- reaction Si3H8* → SiH3SiH2* + SiH3* on Ni-terminated δ-Ni2Si(100) (axes b < a < c) precovered with 5.7 Cl per nm², in-plane cell area 1.05 nm²: rev-vdW-DF2 (remark: this method missed its lab check on clean surfaces' barriers; an adsorbed state may be short-lived; it may split as it lands; only an estimate, as no saddle converged) activation barrier from the adsorbed reactant 0.75 eV
- the reaction SiF2I* → SiFI* + F* on Co/Si-terminated CoSi2(110): optB88-vdW//rev-vdW-DF2 (remark: the same calculation in rev-vdW-DF2 missed its lab check) activation barrier from the adsorbed reactant 0.84 eV
- bond scission of adsorbed CF₂O that gives CFO* and F* on iridium (100): r2SCAN+rVV10//rev-vdW-DF2 (remark: the same calculation in rev-vdW-DF2 missed its lab check) activation barrier from the adsorbed reactant 0.03 eV, energy of the transition state relative to the gas-phase reactant -0.86 eV
- the reaction NiCp(NO)* → Ni(Cp)* + NO* on Si-terminated NiSi2(111) precovered with 5.2 CH3 per nm², 1.15 nm² cell: r2SCAN+rVV10//rev-vdW-DF2 (remark: the same calculation in rev-vdW-DF2 missed its lab check on clean surfaces' barriers) activation barrier from the adsorbed reactant 0.64 eV, energy of the transition state relative to the gas-phase reactant -0.69 eV
- CH₃OH* → CH₂OH* + H* on Ru(101̄5) precovered with 8.9 CO/nm², in-plane cell area 1.35 nm²: RPBE//rev-vdW-DF2 (remark: the barrier may be too high, as the path starts above the reactants' lowest state; the layer rearranges into a higher form than its reference, and a lower one may exist; the search may have missed a lower arrangement of the layer; the reactant is unbound in this method, so this means little) activation barrier from the adsorbed reactant 0.97 eV
- reaction MoH2Cp2* → MoH2(Cp)* + (Cp)* on Si-terminated tetragonal MoSi2(112) precovered with 3.0 (Cp) per nm², in-plane cell area 1.65 nm²: optB88-vdW//rev-vdW-DF2 (remark: the same calculation in rev-vdW-DF2 missed its lab check on clean surfaces' barriers; the saddle has no imaginary mode on a rigid slab; the search may have missed a lower arrangement of the layer; a lower path may have been missed; DFT didn't follow the whole path) activation barrier from the adsorbed reactant 1.89 eV, energy of the transition state relative to the gas-phase reactant 0.72 eV
- reaction CH4* → CH3* + H* on Si-terminated PtSi(011) (axes b < a < c) precovered with 3.8 CH3 per nm², in-plane cell area 1.58 nm²: RPBE//rev-vdW-DF2 activation barrier from the adsorbed reactant 1.63 eV, reverse activation barrier from the separately adsorbed products 2.43 eV, energy of the transition state relative to the gas-phase reactant 1.72 eV, energy of the transition state less that on the clean surface, both relative to the gas 0.21 eV
- the reaction Al(C2H5)(acac)* → Al(C2H5)* + acac* on Al/Cu-terminated η2-CuAl(001) (axes b < c < a), acac: acetylacetonate: RPBE//rev-vdW-DF2 activation barrier from the adsorbed reactant 1.34 eV
- surface reaction SiHCl₃_ad → SiCl₃_ad + H_ad on Si-terminated Mo₃Si(110) in the presence of 14.8 coadsorbed F per nm², in-plane cell area 1.35 nm²: r2SCAN+rVV10//rev-vdW-DF2 (remark: the same calculation in rev-vdW-DF2 missed its lab check on clean surfaces' barriers; the surface itself rearranges; the layer rearranges into a lower form than its reference; the layer has a lower arrangement that the search missed; counts from the reactant's rearranged layer; the top may be too high, as its layer is in a higher form than the reactant's; may include a further rebuilding of the surface; the barrier may be too low, as DFT didn't follow the whole path) activation barrier from the adsorbed reactant 1.20 eV
- CHC* dissociation to C2* + H* over Si-precovered, Si-terminated NbSi₂(101̄2) (11.7 adatoms/nm²), in-plane cell area 1.53 nm²: optB88-vdW//rev-vdW-DF2 (remark: the same calculation in rev-vdW-DF2 missed its lab check on clean surfaces' barriers; the surface itself rearranges; the layer has a lower arrangement that the search missed; the barrier may be too high, as the path starts above the reactants' lowest state; a lower path, on which other bonds change too, may exist) activation barrier from the adsorbed reactant 2.06 eV
- the reaction CH3CH2OH* → CH3CH2O* + H* on Pt(111): r2SCAN+rVV10//rev-vdW-DF2 (remark: the same calculation in rev-vdW-DF2 missed its lab check) activation barrier from the adsorbed reactant 0.86 eV, energy of the transition state relative to the gas-phase reactant -0.01 eV
- CH₂NH₂* dissociation to CH₂* + NH₂* on NiAl(100)-Al: rev-vdW-DF2 (remark: this method missed its lab check) activation barrier from the adsorbed reactant 1.30 eV
- CH₃OH* dissociation to CH₂OH* and H* on the Rh(111) surface with 1.9 preadsorbed EtCp ligands per nm², in-plane cell area 1.57 nm²: optB88-vdW//rev-vdW-DF2 (remark: the same calculation in rev-vdW-DF2 missed its lab check on clean surfaces' barriers) activation barrier from the adsorbed reactant 1.02 eV, reverse activation barrier from the separately adsorbed products 0.95 eV, energy of the transition state relative to the gas-phase reactant 0.34 eV
- bond scission of adsorbed SiH₂I₂ that gives SiH₂I* and I* on molybdenum (111): rev-vdW-DF2 (remark: this method missed its lab check; it probably has a faster way to split; the saddle is mainly another motion than the bond's breaking; a reactant or product has no intact minimum; further bonds break past the saddle) activation barrier from the adsorbed reactant 0.01 eV, energy of the transition state relative to the gas-phase reactant -1.26 eV
- elementary step Ta(CH₃)₃Cl₂* ⟶ Ta(CH₃)₂Cl₂* + CH₃* on Al₃Ta(110) (Al termination) precovered with 5.0 C₂H₅/nm², in-plane cell area 1.4 nm²: RPBE//rev-vdW-DF2 (remark: the barrier may be too high, as the path starts above the reactants' lowest state; a lower path may have been missed; DFT didn't follow the whole path; the reactant is unbound in this method, so this means little) activation barrier from the adsorbed reactant 2.27 eV
- reaction Si2H6* → 2 SiH3* on Ni/Si-terminated NiSi(111) precovered with 0.6 iPr-dad per nm², 1.54 nm² cell, iPr-dad: 1,4-diisopropyl-1,4-diazabutadiene: optB88-vdW//rev-vdW-DF2 (remark: the same calculation in rev-vdW-DF2 missed its lab check on clean surfaces' barriers; an adsorbed state may be short-lived) activation barrier from the adsorbed reactant 0.52 eV
- decomposition of adsorbed CCHCHCHC into adsorbed CHCHCHC and adsorbed C on Al/Cu-terminated θ-CuAl₂(101): optB88-vdW//rev-vdW-DF2 (remark: the same calculation in rev-vdW-DF2 missed its lab check; the surface itself rearranges) activation barrier from the adsorbed reactant 1.20 eV
- Si₃H₈* → SiH₃SiH₂SiH₂* + H* on Si-terminated C54-TiSi₂(111) with 15.4 F/nm² preadsorbed, in-plane cell area 1.36 nm²: rev-vdW-DF2 (remark: this method missed its lab check on clean surfaces' barriers; the surface itself rearranges; the layer rearranges into a lower form than its reference; an adsorbed state may be short-lived; it may split as it lands; the layer has a lower arrangement that the search missed; counts from the reactant's rearranged layer; may include a further rebuilding of the surface) activation barrier from the adsorbed reactant 1.43 eV
- ZrF* → Zr* + F* on Al-terminated D0₂₃-ZrAl₃(110): optB88-vdW//rev-vdW-DF2 (remark: the same calculation in rev-vdW-DF2 missed its lab check) activation barrier from the adsorbed reactant 1.38 eV
- reaction RuCl2(CO)3* → RuCl2(CO)2* + CO* on Ru/Si-terminated CsCl-type RuSi(110) precovered with 6.2 CH3 per nm², in-plane cell area 0.97 nm²: r2SCAN+rVV10//rev-vdW-DF2 (remark: the same calculation in rev-vdW-DF2 missed its lab check on clean surfaces' barriers; the surface itself rearranges; the layer rearranges into a higher form than its reference, and a lower one may exist; an adsorbed state may be short-lived) activation barrier from the adsorbed reactant 0.30 eV
- the reaction HfCp2(NH)Cl2* → HfCp2Cl2* + NH* on Hf/N-terminated HfN(100): rev-vdW-DF2 (remark: this method missed its lab check; only an estimate, as no saddle converged) activation barrier from the adsorbed reactant 2.87 eV
- reaction Al(N(CH3)2)(Me-amd)* → Al(N(CH3)2)* + Me-amd* on Al-terminated Ni2Al3(10-11), Me-amd: N,N'-dimethylacetamidinate: RPBE//rev-vdW-DF2 activation barrier from the adsorbed reactant 0.53 eV
- C₂H₄* → CH₂CH* + H* on Si-terminated HfSi(210) (b < c < a): RPBE//rev-vdW-DF2 activation barrier from the adsorbed reactant 1.01 eV, energy of the transition state relative to the gas-phase reactant 0.75 eV
- surface dissociation step AlH(CH₃)₂Cl* + * → AlH(CH₃)₂* + Cl* on Al/Ru-terminated RuAl(110): RPBE//rev-vdW-DF2 (remark: the saddle is mainly another motion than the bond's breaking; further bonds break past the saddle) activation barrier from the adsorbed reactant 0.00 eV